DFT results

InCu7O4 (space group C2/m) was studied in revPBE (remark: doubtful: it includes the strain energy of another functional's geometry), where its heat of formation equals -0.32 eV per atom. ZrTiNbN3 (space group P3m1) ([11-20]–[0001] shear strain: +1.8%) was studied in PET-OMat-S (machine-learned potential), where its strain energy per atom equals 1.888 meV/atom and its tangential stress equals 3.058 GPa. Within SevenNet-l3i5 (machine-learned potential), Ni3Sb (space group Pm-3m) is found to have an incompressibility of 166 GPa. Within rev-vdW-DF2, GeBi2Sb2Te7 (space group P-3m1) is found to have a theoretical bandgap of 0.24 eV. An ultrathin sheet of SrSn3O4 was studied in DFT (PBEsol), where its average nearest-neighbour interatomic distance equals 2.171 Å, its out-of-plane distance between the outermost atoms equals 2.249 Å, its lattice parameter along the a axis equals 4.259 Å, its b equals 7.087 Å and its average distance from the Sr site to its 4 nearest neighbors equals 2.354 Å. Within DFT (PBE), AgMo3 (space group Cmmm) is found to have an average volume per atom of 16.2 Å^3/atom. Within PET-OMat-S (machine-learned potential), IrCo4Ni2 (space group Cm) is found to have a heat of formation of 0.03 eV per atom. B2 rubidium iodide was studied in HSE06@PBE, where its theoretical E_g^dir equals 4.462 eV. When RbI (rocksalt, Fm-3m) is measured, the band gap is 6.1 eV. In2GaPAs2 (space group P3m1) was studied in SevenNet-l3i5 (machine-learned potential), where its lowest optical phonon frequency at Γ (imaginary shown as negative) equals 52.91 cm-1. Within DFT (PBE), Cu2O (space group Pn-3m) (+4.5% biaxial strain in the (001) plane, other dimensions held) is found to have a theoretical bandgap of 0.24 eV. Experimentally, unstrained Cu2O (Pn-3m) has a band gap of 2.2 eV (direct). Within DFT (PBEsol), Na6CSe (space group P-6m2) is found to have a heat of formation of 0.15 eV per atom. TiSi2GeO8 (space group P-1) (P = 8 GPa) was studied in DFT (r2SCAN) (remark: doubtful), where its average electron effective mass equals 2.29 m_0. Within PET-OMat-S (machine-learned potential), Sr2ZrHfO6 (space group P4/mmm) is found to have an average volume per atom of 14.4 Å^3/atom. Au2TaNbS6 (space group Pmc2_1) was studied in DFT (PBE), where its heat of formation equals -0.57 eV per atom. Sn2SSe (space group Pmn21) (+1.5% biaxial strain in the (010) plane) was studied in rev-vdW-DF2, where its longest S bond length in the first coordination shell equals 2.720 Å and its strain along the (010) plane normal equals -0.792 %. Within DFT (PBEsol), Mg2CdZnS4 (space group P3m1) is found to have a D_calc of 3.310 g/cm3, an average nearest-neighbour interatomic distance of 2.408 Å, a lattice parameter along the a axis of 3.978 Å, a cell parameter along the c axis of 12.98 Å and an average distance from the S site to its 4 nearest neighbors of 2.437 Å.